Relaxed structures from a DFT study of these cases:
- an inhibitor layer of benzaldehyde (bound by benzaldehyde → benzaldehyde*) on bare TiN(100)
- a full inhibitor layer of benzaldehyde (bound by benzaldehyde → benzaldehyde*) on bare TiN(100)

They can include metastable forms and reference structures, such as a clean host or a free molecule. Learned potentials proposed many of the starting structures, and made any amorphous part.

A slab (C56H48N80O8Ti80, net moment 0.8 μB), relaxed in r2SCAN+rVV10 with the first 80 atoms held:
272
Lattice="13.3585 0 0 0 13.3585 0 0 0 27.5" pbc="T T F"
N 0 0 6
N 6.679 0 6
Ti 4.676 0.668 6
Ti 11.355 0.668 6
N 2.672 1.336 6
N 9.351 1.336 6
Ti 0.668 2.004 6
Ti 7.347 2.004 6
N 5.343 2.672 6
N 12.023 2.672 6
Ti 3.34 3.34 6
Ti 10.019 3.34 6
N 1.336 4.008 6
N 8.015 4.008 6
Ti 6.011 4.676 6
Ti 12.691 4.676 6
N 4.008 5.343 6
N 10.687 5.343 6
Ti 2.004 6.011 6
Ti 8.683 6.011 6
N 0 6.679 6
N 6.679 6.679 6
Ti 4.676 7.347 6
Ti 11.355 7.347 6
N 2.672 8.015 6
N 9.351 8.015 6
Ti 0.668 8.683 6
Ti 7.347 8.683 6
N 5.343 9.351 6
N 12.023 9.351 6
Ti 3.34 10.019 6
Ti 10.019 10.019 6
N 1.336 10.687 6
N 8.015 10.687 6
Ti 6.011 11.355 6
Ti 12.691 11.355 6
N 4.008 12.023 6
N 10.687 12.023 6
Ti 2.004 12.691 6
Ti 8.683 12.691 6
Ti 0 0 8.112
Ti 6.679 0 8.112
N 4.676 0.668 8.112
N 11.355 0.668 8.112
Ti 2.672 1.336 8.112
Ti 9.351 1.336 8.112
N 0.668 2.004 8.112
N 7.347 2.004 8.112
Ti 5.343 2.672 8.112
Ti 12.023 2.672 8.112
N 3.34 3.34 8.112
N 10.019 3.34 8.112
Ti 1.336 4.008 8.112
Ti 8.015 4.008 8.112
N 6.011 4.676 8.112
N 12.691 4.676 8.112
Ti 4.008 5.343 8.112
Ti 10.687 5.343 8.112
N 2.004 6.011 8.112
N 8.683 6.011 8.112
Ti 0 6.679 8.112
Ti 6.679 6.679 8.112
N 4.676 7.347 8.112
N 11.355 7.347 8.112
Ti 2.672 8.015 8.112
Ti 9.351 8.015 8.112
N 0.668 8.683 8.112
N 7.347 8.683 8.112
Ti 5.343 9.351 8.112
Ti 12.023 9.351 8.112
N 3.34 10.019 8.112
N 10.019 10.019 8.112
Ti 1.336 10.687 8.112
Ti 8.015 10.687 8.112
N 6.011 11.355 8.112
N 12.691 11.355 8.112
Ti 4.008 12.023 8.112
Ti 10.687 12.023 8.112
N 2.004 12.691 8.112
N 8.683 12.691 8.112
N 6.683 0.002 10.239
Ti 4.688 0.689 10.211
Ti 11.387 0.688 10.227
N 2.669 1.332 10.238
N 9.351 1.339 10.243
Ti 0.648 1.992 10.235
Ti 7.336 2.041 10.209
Ti 3.37 3.336 10.211
Ti 10.013 3.372 10.236
N 1.335 4.002 10.243
Ti 6.027 4.636 10.216
Ti 12.654 4.655 10.217
N 4.016 5.342 10.239
Ti 2.001 6.013 10.221
Ti 8.698 5.998 10.23
N 6.684 6.678 10.249
N 13.349 6.681 10.238
Ti 4.674 7.348 10.229
Ti 11.314 7.328 10.217
N 2.672 8.013 10.234
Ti 0.682 8.704 10.219
Ti 7.394 8.697 10.222
N 5.347 9.345 10.243
N 12.018 9.352 10.241
Ti 3.311 10.021 10.218
Ti 9.99 10.005 10.22
Ti 6.035 11.332 10.219
Ti 12.717 11.374 10.228
N 4.009 12.026 10.245
N 10.693 12.023 10.246
Ti 1.972 12.678 10.224
Ti 8.675 12.667 10.224
N 0.002 0.004 10.256
N 5.344 2.667 10.263
N 12.013 2.674 10.258
N 8.017 4.014 10.271
N 10.685 5.343 10.277
N 9.349 8.008 10.275
N 1.334 10.689 10.261
N 8.017 10.686 10.255
Ti 2.683 1.34 12.223
Ti 9.342 1.339 12.216
Ti 1.342 4.011 12.219
Ti 3.997 5.344 12.224
Ti 0.015 6.674 12.216
Ti 6.671 6.691 12.226
Ti 2.679 8.009 12.235
Ti 5.339 9.348 12.226
Ti 12.03 9.362 12.215
Ti 4.002 12.019 12.222
Ti 10.684 12.034 12.227
Ti 6.676 13.345 12.22
N 4.679 0.649 12.34
N 11.33 0.658 12.321
N 7.364 1.985 12.295
N 3.332 3.344 12.35
N 9.992 3.344 12.316
N 5.985 4.689 12.304
N 12.712 4.675 12.315
N 8.664 6.013 12.304
N 11.373 7.361 12.279
N 0.66 8.668 12.346
N 3.364 10.009 12.335
N 10.039 10.031 12.328
N 5.994 11.357 12.343
N 2.029 12.701 12.342
N 0.691 2.019 12.355
Ti 12.039 2.665 12.4
N 2.003 6.007 12.39
N 4.678 7.344 12.393
N 7.338 8.666 12.36
Ti 1.341 10.685 12.442
Ti 8.023 10.685 12.421
N 12.67 11.346 12.353
N 8.694 12.715 12.353
Ti 0.01 13.344 12.41
Ti 5.349 2.643 12.51
Ti 7.989 4.024 12.604
Ti 10.688 5.346 12.564
Ti 9.355 8.011 12.57
O 0.03 0.042 14.407
O 5.447 2.601 14.354
O 11.791 2.594 14.417
O 7.764 4.095 14.396
O 10.776 5.499 14.366
O 9.601 7.977 14.393
O 1.501 10.554 14.388
O 7.923 10.802 14.391
H 10.154 1.373 14.499
H 13.159 5.266 14.504
H 11.643 8.045 14.61
H 6.037 6.403 14.822
H 1.827 8.562 14.793
H 1.433 1.442 14.898
H 6.018 10.297 14.94
C 10.829 2.068 15.038
H 4.969 4.44 15.093
C 0.661 0.74 15.25
C 10.73 7.782 15.178
C 1.861 9.599 15.166
C 6.997 10.689 15.256
C 5.548 3.536 15.357
C 10.869 6.258 15.521
C 7.051 3.988 15.582
C 13.276 5.51 15.554
H 1.96 4.833 15.659
C 6.369 6.399 15.86
H 5.514 0.961 16.15
H 7.524 3.209 16.19
C 1.111 5.228 16.213
H 10.021 6.006 16.177
H 12.717 9.341 16.173
H 8.711 1.072 16.265
C 12.169 5.99 16.251
H 5.541 8.335 16.26
C 10.508 2.261 16.416
C 7.003 5.269 16.379
H 9.185 11.745 16.402
H 1.988 11.951 16.44
C 10.728 8.576 16.453
C 2.227 9.813 16.524
H 12.226 12.549 16.527
C 7.148 11.076 16.619
C 0.398 0.703 16.653
C 5.028 2.984 16.666
C 6.069 7.483 16.67
C 5.137 1.618 16.927
C 9.334 1.671 16.923
H 12.236 3.449 16.897
H 2.558 7.72 16.936
C 11.871 9.263 16.851
H 8.752 7.961 17.003
H 1.903 2.187 17.11
C 2.223 11.111 17.08
C 8.356 11.629 17.092
H 5.135 10.497 17.173
C 12.768 13.213 17.191
C 11.319 3.022 17.278
C 9.649 8.474 17.328
C 2.551 8.72 17.355
C 1.128 1.543 17.516
H 4.429 4.888 17.458
C 6.08 10.902 17.524
C 1.209 5.426 17.585
C 12.283 6.199 17.626
C 4.517 3.824 17.654
C 7.397 5.279 17.714
C 6.416 7.459 18.019
H 7.897 4.407 18.123
H 2.128 5.188 18.105
C 11.965 9.792 18.134
C 4.763 1.105 18.162
C 8.965 1.86 18.242
H 11.428 6.563 18.185
H 4.853 0.042 18.347
C 0.113 5.921 18.285
H 12.874 10.297 18.439
C 2.489 11.296 18.424
C 8.484 11.986 18.419
C 7.104 6.366 18.531
C 12.506 13.232 18.547
H 8.046 1.419 18.611
C 10.95 3.191 18.598
C 9.738 9.002 18.607
H 6.168 8.303 18.652
C 2.824 8.917 18.695
H 2.457 12.298 18.838
H 9.415 12.412 18.768
C 0.851 1.557 18.871
C 4.153 3.312 18.895
C 6.229 11.245 18.855
C 10.902 9.647 19.018
H 11.747 12.575 18.955
C 9.772 2.622 19.086
C 4.284 1.953 19.155
C 2.781 10.203 19.243
H 11.586 3.772 19.256
H 3.061 8.066 19.324
H 8.893 8.919 19.282
C 7.429 11.792 19.311
C 13.216 0.727 19.391
H 0.183 6.086 19.354
H 1.407 2.218 19.523
H 5.4 11.097 19.537
H 7.401 6.351 19.573
H 3.772 3.978 19.661
H 10.974 10.047 20.024
H 3.999 1.552 20.121
H 9.485 2.772 20.12
H 2.973 10.35 20.3
H 7.542 12.067 20.354
H 12.994 0.747 20.452

A slab (C63H54N80O9Ti80, net moment 4.8 μB), relaxed in r2SCAN+rVV10 with the first 80 atoms held:
286
Lattice="13.3585 0 0 0 13.3585 0 0 0 27.5" pbc="T T F"
N 0 0 6
N 6.679 0 6
Ti 4.676 0.668 6
Ti 11.355 0.668 6
N 2.672 1.336 6
N 9.351 1.336 6
Ti 0.668 2.004 6
Ti 7.347 2.004 6
N 5.343 2.672 6
N 12.023 2.672 6
Ti 3.34 3.34 6
Ti 10.019 3.34 6
N 1.336 4.008 6
N 8.015 4.008 6
Ti 6.011 4.676 6
Ti 12.691 4.676 6
N 4.008 5.343 6
N 10.687 5.343 6
Ti 2.004 6.011 6
Ti 8.683 6.011 6
N 0 6.679 6
N 6.679 6.679 6
Ti 4.676 7.347 6
Ti 11.355 7.347 6
N 2.672 8.015 6
N 9.351 8.015 6
Ti 0.668 8.683 6
Ti 7.347 8.683 6
N 5.343 9.351 6
N 12.023 9.351 6
Ti 3.34 10.019 6
Ti 10.019 10.019 6
N 1.336 10.687 6
N 8.015 10.687 6
Ti 6.011 11.355 6
Ti 12.691 11.355 6
N 4.008 12.023 6
N 10.687 12.023 6
Ti 2.004 12.691 6
Ti 8.683 12.691 6
Ti 0 0 8.112
Ti 6.679 0 8.112
N 4.676 0.668 8.112
N 11.355 0.668 8.112
Ti 2.672 1.336 8.112
Ti 9.351 1.336 8.112
N 0.668 2.004 8.112
N 7.347 2.004 8.112
Ti 5.343 2.672 8.112
Ti 12.023 2.672 8.112
N 3.34 3.34 8.112
N 10.019 3.34 8.112
Ti 1.336 4.008 8.112
Ti 8.015 4.008 8.112
N 6.011 4.676 8.112
N 12.691 4.676 8.112
Ti 4.008 5.343 8.112
Ti 10.687 5.343 8.112
N 2.004 6.011 8.112
N 8.683 6.011 8.112
Ti 0 6.679 8.112
Ti 6.679 6.679 8.112
N 4.676 7.347 8.112
N 11.355 7.347 8.112
Ti 2.672 8.015 8.112
Ti 9.351 8.015 8.112
N 0.668 8.683 8.112
N 7.347 8.683 8.112
Ti 5.343 9.351 8.112
Ti 12.023 9.351 8.112
N 3.34 10.019 8.112
N 10.019 10.019 8.112
Ti 1.336 10.687 8.112
Ti 8.015 10.687 8.112
N 6.011 11.355 8.112
N 12.691 11.355 8.112
Ti 4.008 12.023 8.112
Ti 10.687 12.023 8.112
N 2.004 12.691 8.112
N 8.683 12.691 8.112
N 6.678 0.001 10.236
Ti 4.676 0.671 10.232
Ti 11.359 0.667 10.231
N 2.673 1.337 10.239
Ti 0.671 2.007 10.23
Ti 7.341 2.006 10.234
N 12.025 2.671 10.24
Ti 3.344 3.34 10.229
Ti 10.019 3.334 10.226
N 8.014 4.008 10.242
Ti 6.01 4.685 10.23
Ti 12.688 4.675 10.231
N 4.007 5.345 10.243
Ti 2.003 6.007 10.233
Ti 8.688 6.007 10.231
N 0.001 6.678 10.238
Ti 4.674 7.347 10.229
Ti 11.356 7.345 10.222
N 9.351 8.014 10.235
Ti 0.657 8.685 10.228
Ti 7.337 8.658 10.215
N 5.343 9.351 10.239
Ti 3.339 10.016 10.23
Ti 10.05 10.009 10.217
N 1.336 10.686 10.241
N 8.017 10.687 10.241
Ti 5.985 11.364 10.213
Ti 12.692 11.358 10.231
N 10.688 12.024 10.235
Ti 2.012 12.688 10.228
Ti 8.692 12.72 10.216
N 0.004 0 10.258
N 9.353 1.342 10.259
N 5.345 2.675 10.264
N 1.336 4.007 10.259
N 10.687 5.34 10.259
N 6.679 6.675 10.256
N 2.668 8.015 10.256
N 12.028 9.35 10.264
N 4.004 12.024 10.261
Ti 6.677 -0.001 12.223
Ti 2.671 1.338 12.226
Ti 12.025 2.668 12.226
Ti 8.013 4.008 12.23
Ti 4.004 5.348 12.233
Ti 13.356 6.677 12.225
Ti 9.347 8.009 12.221
Ti 5.343 9.352 12.229
Ti 1.333 10.684 12.229
Ti 8.016 10.684 12.21
Ti 10.688 12.026 12.22
N 4.679 0.675 12.341
N 11.36 0.664 12.336
N 0.669 2.006 12.322
N 7.351 1.997 12.326
N 3.337 3.343 12.336
N 10.022 3.339 12.341
N 6.013 4.68 12.348
N 12.699 4.671 12.34
N 2 6.017 12.327
N 8.68 6.01 12.317
N 11.353 7.345 12.324
N 4.672 7.352 12.333
N 0.661 8.684 12.344
N 7.36 8.704 12.344
N 3.335 10.01 12.321
N 10.007 10.022 12.338
N 6.031 11.352 12.348
N 12.688 11.362 12.333
N 2.013 12.69 12.334
N 8.681 12.675 12.34
Ti 0.002 0.002 12.423
Ti 9.347 1.337 12.442
Ti 5.351 2.686 12.442
Ti 10.683 5.35 12.45
Ti 6.683 6.695 12.431
Ti 2.68 8.014 12.402
Ti 1.346 4.003 12.453
Ti 12.023 9.351 12.465
Ti 4.014 12.012 12.455
O 0.05 0.063 14.397
O 9.289 1.248 14.41
O 5.419 2.638 14.425
O 1.346 4.002 14.409
O 10.584 5.391 14.379
O 6.718 6.769 14.394
O 2.644 7.947 14.416
O 11.929 9.442 14.416
O 3.973 11.853 14.384
H 0.716 7.42 14.845
H 9.986 9.95 14.846
H 7.858 13.183 14.801
H 4.442 0.918 14.946
H 9.335 3.934 15.114
H 12.771 4.022 15.089
H 2.063 11.814 15.145
C 8.603 0.521 15.216
H 5.437 5.409 15.227
C 1.731 7.627 15.228
C 10.999 9.805 15.239
C 5.038 1.773 15.288
C 9.924 4.835 15.332
C 3.127 11.626 15.331
H 11.711 12.751 15.315
C 0.478 4.011 15.353
C 6.164 6.215 15.399
C 12.711 13.193 15.43
H 5.6 10.859 16.013
H 1.677 1.038 16.132
H 11.173 7.062 16.152
H 7.961 8.061 16.245
H 2.966 4.126 16.378
H 6.701 3.525 16.531
H 13.354 9.667 16.547
C 8.756 0.556 16.627
H 10.352 2.003 16.637
C 1.918 7.539 16.637
H 3.986 8.15 16.627
C 11.225 9.999 16.627
C 3.565 11.222 16.622
C 13.178 0.119 16.747
C 5.336 1.864 16.678
C 0.841 4.005 16.727
C 9.997 5.33 16.661
C 6.456 6.594 16.74
C 4.922 10.902 16.859
C 1.068 0.734 16.978
C 10.732 6.495 16.964
H 13.252 6.889 16.971
H 7.172 12.486 16.967
C 2.192 4.074 17.136
C 7.418 7.58 17.052
H 9.153 10.443 17.05
H 4.059 0.202 17.167
C 6.211 2.834 17.208
C 3.147 7.855 17.244
C 12.512 9.876 17.196
C 9.705 1.389 17.253
H 12.153 3.881 17.407
C 0.831 7.153 17.442
C 7.93 13.103 17.437
H 8.798 3.746 17.49
C 10.143 10.312 17.478
H 1.629 11.462 17.549
C 4.725 0.957 17.565
H 5.014 5.227 17.556
C 13.193 3.929 17.713
C 9.38 4.629 17.717
C 2.675 11.236 17.718
H 11.43 12.633 17.674
C 5.773 5.961 17.794
C 12.386 13.11 17.847
C 5.371 10.669 18.144
C 1.498 0.943 18.269
C 10.886 6.897 18.277
H 6.411 10.413 18.311
H 2.447 1.423 18.445
C 7.676 7.899 18.369
C 2.51 4.067 18.48
H 11.448 7.794 18.498
C 9.817 1.405 18.631
C 6.429 2.901 18.57
C 3.259 7.808 18.619
H 8.435 8.634 18.601
C 12.688 10.01 18.56
H 3.549 4.105 18.791
C 0.956 7.112 18.814
C 10.333 10.445 18.84
C 8.057 13.122 18.809
C 4.937 1.043 18.927
H 7.095 3.656 18.966
C 9.56 5.028 19.026
H 0.322 9.898 18.98
C 3.143 11.028 19
H 10.556 2.048 19.095
C 0.167 3.917 19.052
C 6.053 6.275 19.11
H 4.199 8.067 19.083
C 12.824 13.338 19.138
C 4.494 10.757 19.227
C 10.322 6.16 19.317
C 0.706 0.568 19.354
C 9.003 0.593 19.418
C 5.785 2.022 19.44
C 1.504 3.989 19.445
H 0.111 6.811 19.421
C 7.002 7.251 19.406
C 2.171 7.443 19.409
C 11.604 10.276 19.396
H 7.398 12.511 19.414
H 9.491 10.69 19.478
H 4.44 0.342 19.587
H 12.741 3.856 19.798
H 9.1 4.461 19.829
H 2.452 11.076 19.835
H 5.516 5.772 19.907
H 12.197 13.049 19.972
H 4.856 10.588 20.235
H 10.457 6.48 20.344
H 1.058 0.752 20.364
H 7.229 7.498 20.437
H 9.097 0.611 20.498
H 5.962 2.09 20.508
H 1.764 3.981 20.497
H 2.272 7.414 20.488
H 11.749 10.373 20.465

A slab (C70H60N80O10Ti80), relaxed in r2SCAN+rVV10 with the first 80 atoms held:
300
Lattice="13.3585 0 0 0 13.3585 0 0 0 27.5" pbc="T T F"
N 0 0 6
N 6.679 0 6
Ti 4.676 0.668 6
Ti 11.355 0.668 6
N 2.672 1.336 6
N 9.351 1.336 6
Ti 0.668 2.004 6
Ti 7.347 2.004 6
N 5.343 2.672 6
N 12.023 2.672 6
Ti 3.34 3.34 6
Ti 10.019 3.34 6
N 1.336 4.008 6
N 8.015 4.008 6
Ti 6.011 4.676 6
Ti 12.691 4.676 6
N 4.008 5.343 6
N 10.687 5.343 6
Ti 2.004 6.011 6
Ti 8.683 6.011 6
N 0 6.679 6
N 6.679 6.679 6
Ti 4.676 7.347 6
Ti 11.355 7.347 6
N 2.672 8.015 6
N 9.351 8.015 6
Ti 0.668 8.683 6
Ti 7.347 8.683 6
N 5.343 9.351 6
N 12.023 9.351 6
Ti 3.34 10.019 6
Ti 10.019 10.019 6
N 1.336 10.687 6
N 8.015 10.687 6
Ti 6.011 11.355 6
Ti 12.691 11.355 6
N 4.008 12.023 6
N 10.687 12.023 6
Ti 2.004 12.691 6
Ti 8.683 12.691 6
Ti 0 0 8.112
Ti 6.679 0 8.112
N 4.676 0.668 8.112
N 11.355 0.668 8.112
Ti 2.672 1.336 8.112
Ti 9.351 1.336 8.112
N 0.668 2.004 8.112
N 7.347 2.004 8.112
Ti 5.343 2.672 8.112
Ti 12.023 2.672 8.112
N 3.34 3.34 8.112
N 10.019 3.34 8.112
Ti 1.336 4.008 8.112
Ti 8.015 4.008 8.112
N 6.011 4.676 8.112
N 12.691 4.676 8.112
Ti 4.008 5.343 8.112
Ti 10.687 5.343 8.112
N 2.004 6.011 8.112
N 8.683 6.011 8.112
Ti 0 6.679 8.112
Ti 6.679 6.679 8.112
N 4.676 7.347 8.112
N 11.355 7.347 8.112
Ti 2.672 8.015 8.112
Ti 9.351 8.015 8.112
N 0.668 8.683 8.112
N 7.347 8.683 8.112
Ti 5.343 9.351 8.112
Ti 12.023 9.351 8.112
N 3.34 10.019 8.112
N 10.019 10.019 8.112
Ti 1.336 10.687 8.112
Ti 8.015 10.687 8.112
N 6.011 11.355 8.112
N 12.691 11.355 8.112
Ti 4.008 12.023 8.112
Ti 10.687 12.023 8.112
N 2.004 12.691 8.112
N 8.683 12.691 8.112
N 6.68 -0.001 10.236
Ti 4.674 0.665 10.228
Ti 11.36 0.666 10.223
N 2.672 1.336 10.237
Ti 0.67 2.006 10.224
Ti 7.343 2.006 10.225
N 12.024 2.672 10.236
Ti 3.343 3.339 10.224
Ti 10.019 3.341 10.226
N 8.015 4.009 10.237
Ti 6.012 4.681 10.227
Ti 12.689 4.677 10.229
N 4.008 5.344 10.239
Ti 2.004 6.009 10.228
Ti 8.687 6.012 10.226
N 0 6.68 10.237
Ti 4.675 7.35 10.232
Ti 11.354 7.35 10.225
N 9.351 8.016 10.239
Ti 0.671 8.682 10.225
Ti 7.346 8.681 10.23
N 5.345 9.351 10.24
Ti 3.343 10.022 10.226
Ti 10.018 10.019 10.231
N 1.337 10.686 10.238
Ti 6.016 11.352 10.227
Ti 12.69 11.354 10.227
N 10.687 12.023 10.234
Ti 2.002 12.69 10.229
Ti 8.684 12.692 10.228
N 0.002 0 10.262
N 9.351 1.337 10.257
N 5.344 2.672 10.261
N 1.336 4.008 10.262
N 10.688 5.344 10.262
N 6.68 6.681 10.263
N 2.673 8.015 10.262
N 12.023 9.351 10.261
N 8.017 10.686 10.263
N 4.009 12.023 10.262
Ti 2.669 1.334 12.22
Ti 12.023 2.67 12.219
Ti 8.01 4.01 12.22
Ti 4.008 5.342 12.223
Ti 13.355 6.678 12.22
Ti 9.349 8.017 12.226
Ti 5.346 9.353 12.229
Ti 1.335 10.686 12.221
Ti 10.688 12.025 12.218
Ti 6.679 13.357 12.218
N 4.676 0.676 12.323
N 11.351 0.67 12.319
N 0.665 1.996 12.322
N 7.354 2.001 12.32
N 3.333 3.341 12.319
N 10.022 3.352 12.32
N 6.009 4.671 12.33
N 12.7 4.671 12.327
N 2.005 6.02 12.324
N 8.678 6.014 12.321
N 4.687 7.342 12.334
N 11.352 7.34 12.32
N 0.662 8.684 12.32
N 7.349 8.698 12.333
N 3.338 10.013 12.323
N 10.028 10.02 12.327
N 6.011 11.358 12.328
N 12.693 11.363 12.325
N 2.014 12.685 12.331
N 8.679 12.687 12.32
Ti 9.354 1.338 12.447
Ti 13.356 0.004 12.471
Ti 5.339 2.675 12.464
Ti 1.339 4.002 12.467
Ti 10.681 5.348 12.473
Ti 6.682 6.679 12.461
Ti 2.669 8.019 12.463
Ti 12.029 9.345 12.464
Ti 8.014 10.682 12.464
Ti 4.011 12.017 12.466
O 9.346 1.373 14.356
O 5.339 2.637 14.382
O 1.341 4.016 14.388
O 10.688 5.323 14.394
O 6.726 6.72 14.408
O 2.671 7.987 14.384
O 12.026 9.339 14.379
O 8.12 10.75 14.415
O 4.025 12.027 14.394
O 13.357 13.329 14.39
H 9.526 12.147 14.959
C 8.821 11.375 15.293
H 7.582 1.206 15.391
H 4.211 1.276 15.422
C 8.668 1.329 15.444
H 9.572 3.95 15.429
H 12.947 3.917 15.448
H 1.552 6.628 15.433
H 4.964 6.628 15.441
H 10.262 9.16 15.412
H 2.263 11.936 15.435
H 12.244 11.953 15.424
C 4.953 2.08 15.471
C 0.678 4.021 15.487
C 10.305 4.761 15.483
C 6.054 6.73 15.494
C 2.29 7.435 15.476
C 11.342 9.324 15.466
C 3.353 12.031 15.486
C 12.971 12.77 15.48
H 1.453 1.316 15.909
H 11.296 1.698 15.863
H 6.811 3.971 15.883
H 3.32 4.331 15.909
H 12.134 6.679 15.93
H 4.147 9.332 15.881
H 0.609 9.679 15.901
H 8.685 7.086 16.007
H 5.997 12.313 15.963
H 7.128 9.645 16.464
C 9.318 1.452 16.699
C 5.473 2.499 16.726
C 1.335 4.152 16.741
C 10.815 5.177 16.745
C 2.808 7.864 16.729
C 11.982 9.475 16.727
C 8.688 11.117 16.688
C 0.114 13.198 16.74
C 1.08 0.864 16.821
C 10.716 1.63 16.777
C 6.449 3.514 16.798
C 2.735 4.302 16.822
C 11.773 6.208 16.837
C 6.681 6.838 16.77
C 3.78 8.883 16.798
C 0.023 9.645 16.813
C 3.991 12.159 16.752
C 8.075 6.996 16.899
C 5.389 12.306 16.862
C 7.76 10.172 17.169
H 10.222 12.516 17.266
C 9.486 11.808 17.622
H 7.509 1.23 17.834
H 4.834 6.62 17.843
H 4.248 1.156 17.873
C 8.579 1.366 17.892
C 5.008 1.922 17.922
H 9.62 3.788 17.87
H 12.878 3.98 17.878
C 0.59 4.114 17.935
C 10.36 4.572 17.932
H 1.592 6.514 17.879
C 5.903 6.742 17.938
C 2.344 7.288 17.926
H 10.167 9.264 17.86
C 11.233 9.428 17.918
H 12.241 11.852 17.884
H 2.152 11.993 17.851
C 3.222 12.122 17.93
C 12.996 12.623 17.934
C 11.327 1.716 18.01
C 6.933 3.914 18.026
C 4.258 9.293 18.025
C 0.628 9.761 18.047
C 1.543 1.277 18.054
H 12.393 1.874 18.069
H 2.296 2.048 18.11
C 3.343 4.412 18.056
H 4.413 4.537 18.115
H 7.69 4.681 18.074
C 12.24 6.604 18.074
H 12.984 7.383 18.137
H 1.696 9.898 18.107
H 5.015 10.06 18.069
C 5.969 12.43 18.109
C 8.648 7.037 18.155
H 9.714 7.178 18.249
H 7.038 12.554 18.191
C 7.634 9.953 18.526
H 6.905 9.241 18.881
C 9.346 11.581 18.978
C 9.205 1.448 19.12
C 5.495 2.339 19.146
C 2.823 7.716 19.149
C 11.854 9.551 19.148
C 1.055 0.71 19.23
C 10.586 1.612 19.187
C 6.458 3.344 19.206
C 1.212 4.224 19.163
C 2.596 4.365 19.232
C 10.834 4.981 19.164
C 11.77 6.01 19.244
C 6.49 6.763 19.187
C 3.779 8.729 19.206
C 13.234 9.708 19.221
C 3.817 12.229 19.171
C 0.106 13.051 19.162
C 7.872 6.9 19.304
C 5.199 12.382 19.269
C 8.421 10.649 19.442
H 9.978 12.123 19.672
H 8.614 1.37 20.025
H 11.09 1.67 20.145
H 5.114 1.884 20.053
H 0.614 4.185 20.067
H 10.461 4.502 20.062
H 5.867 6.666 20.07
H 2.443 7.263 20.058
H 11.255 9.506 20.051
H 3.201 12.187 20.062
H 13.077 12.596 20.066
H 1.426 1.057 20.188
H 6.845 3.683 20.16
H 3.097 4.443 20.191
H 12.144 6.344 20.205
H 4.162 9.075 20.16
H 0.373 9.794 20.181
H 5.68 12.468 20.237
H 8.346 6.921 20.279
H 8.308 10.467 20.505
